amorphous InGaZnO4 of low density (5.53 g/cm³), In atom (bonded to 4 O; to 5 O without the defect; 2.51 Å from the defect) at an O vacancy with one H 2.5 Å away (charge -1; as H on metal; the missing O was bonded to 4 In; the metals nearest to the vacant site are In at 1.9 Å, In at 2.0 Å, In at 2.5 Å, In at 2.7 Å and Ga at 3.6 Å) by r2SCAN (remark: not checked against measurements; a learned potential made the glass; metals trap two of the electrons, and in HSE06 such forms are almost never as stable as charge +1; includes a lasting rearrangement of the glass; without the cell's charged background, about 0.2 eV higher per unit of positive charge; with the core hole its sign may differ) → In 1s binding energy shift without final-state effects, relative to the In average in the defect-free film 0.17 eV, ΔE$_{B}$(In 1s, initial state) with respect to the same site in the defect-free cell 0.24 eV
a-In–Ga–Zn–O with cation ratio In:Ga:Zn = 2:1:1, In atom (bonded to 6 O; 2.42 Å from the defect) at interstitial H (charge -1; as a hydroxyl; nearest metals In at 2.4 Å, Ga at 2.5 Å, In at 2.8 Å, In at 2.8 Å and In at 3.2 Å) by r2SCAN (remark: not checked against measurements; a learned potential made the glass; it may ionize in a larger cell; metals trap two of the electrons, and in HSE06 such forms are almost never as stable as charge +1; includes a lasting rearrangement of the glass; without the cell's charged background, about 0.2 eV higher per unit of positive charge; with the core hole its sign may differ) → In 1s binding energy shift without final-state effects, relative to the In average in the defect-free film 0.13 eV, ΔE$_{B}$(In 1s, initial state) with respect to the same site in the defect-free cell -0.17 eV
amorphous In-Ga oxide (In:Ga = 1:5), In atom (neighbours O at 2.15, 2.18, 2.18 and 2.25 Å; H at 1.68 Å; nearest metal Ga at 2.84 Å; 1.68 Å from the defect) at an O vacancy holding one H (charge -1; as H on metal; the missing O was bonded to 1 In and 2 Ga; nearest metals Ga at 1.4 Å, Ga at 1.6 Å, In at 2.4 Å, Ga at 2.8 Å and Ga at 3.4 Å) by r2SCAN (remark: not checked against measurements; a learned potential made the glass; metals trap two of the electrons, and in HSE06 such forms are almost never as stable as charge +1; without the cell's charged background, about 0.2 eV higher per unit of positive charge; with the core hole its sign may differ) → In 1s binding energy shift without final-state effects, relative to the In average in the defect-free film 0.03 eV, ΔE$_{B}$(In 1s, initial state) with respect to the same site in the defect-free cell 0.22 eV
a-In–Ga–Zn–O with cation ratio In:Ga:Zn = 10:1:1, In atom (bonded to 6 O; to 5 O without the defect; 3.48 Å from the defect) at an O vacancy with one H 2.3 Å away (charge -1; as H on metal; the missing O was bonded to 3 In; the metals nearest to the vacant site are In at 1.5 Å, In at 1.9 Å, In at 2.3 Å, In at 3.1 Å and In at 3.5 Å) by r2SCAN (remark: not checked against measurements; a learned potential made the glass; it may ionize in a larger cell; metals trap two of the electrons, and in HSE06 such forms are almost never as stable as charge +1; without the cell's charged background, about 0.2 eV higher per unit of positive charge; with the core hole its sign may differ) → In 1s binding energy shift without final-state effects, relative to the In average in the defect-free film 0.03 eV, ΔE$_{B}$(In 1s, initial state) with respect to the same site in the defect-free cell -0.04 eV
amorphous In-Ga oxide (In:Ga = 2:1), In atom (neighbours O at 2.11, 2.11, 2.15, 2.21 and 2.55 Å; H at 1.79 Å; nearest metal Ga at 3.10 Å; 1.79 Å from the defect) at interstitial H (charge -1; as H on metal; nearest metals In at 1.8 Å, In at 1.8 Å, Ga at 3.0 Å, Ga at 3.1 Å and In at 3.3 Å) by r2SCAN (remark: not checked against measurements; a learned potential made the glass; usually not the lowest form at this charge; without the cell's charged background, about 0.2 eV higher per unit of positive charge; with the core hole its sign may differ) → In 1s binding energy shift without final-state effects, relative to the In average in the defect-free film -0.07 eV, ΔE$_{B}$(In 1s, initial state) with respect to the same site in the defect-free cell 0.02 eV
a-In–Ga–Zn–O with cation ratio In:Ga:Zn = 2:1:3, In atom (with a share of the trapped electrons; neighbours O at 2.18, 2.24, 2.30 and 2.30 Å; nearest metal Zn at 3.05 Å; 1.75 Å from the defect) at an O vacancy (charge 0; the missing O was bonded to 2 In and 1 Zn; nearest metals In at 1.7 Å, In at 2.2 Å, Zn at 2.4 Å, In at 3.0 Å and In at 3.1 Å) by r2SCAN (remark: not checked against measurements; a learned potential made the glass; with the core hole its sign may differ) → In 1s binding energy shift without final-state effects, relative to the In average in the defect-free film 0.40 eV, ΔE$_{B}$(In 1s, initial state) with respect to the same site in the defect-free cell 0.30 eV
a-In–Ga–Zn–O with cation ratio In:Ga:Zn = 2:3:1, In atom (bonded to 5 O and 1 H; to 6 O without the defect; 2.31 Å from the defect) at an O vacancy holding one H (charge +1; as H on metal; the missing O was bonded to 2 In and 2 Ga; nearest metals Ga at 1.9 Å, Ga at 2.4 Å, In at 2.4 Å, In at 2.8 Å and In at 3.4 Å) by r2SCAN (remark: not checked against measurements; a learned potential made the glass; without the cell's charged background, about 0.2 eV higher per unit of positive charge; with the core hole its sign may differ) → In 1s binding energy shift without final-state effects, relative to the In average in the defect-free film -0.14 eV, ΔE$_{B}$(In 1s, initial state) with respect to the same site in the defect-free cell 0.10 eV
a-In–Ga–Zn–O with cation ratio In:Ga:Zn = 5:1:3, In atom (bonded to 5 O; 3.29 Å from the defect) at interstitial H (charge -1; as a hydroxyl; nearest metals Zn at 2.6 Å, Zn at 2.6 Å, In at 2.6 Å, In at 2.6 Å and Ga at 2.7 Å) by r2SCAN (remark: not checked against measurements; a learned potential made the glass; metals trap two of the electrons, and in HSE06 such forms are almost never as stable as charge +1; includes a lasting rearrangement of the glass; without the cell's charged background, about 0.2 eV higher per unit of positive charge; with the core hole its sign may differ) → In 1s binding energy shift without final-state effects, relative to the In average in the defect-free film -0.12 eV, ΔE$_{B}$(In 1s, initial state) with respect to the same site in the defect-free cell -0.10 eV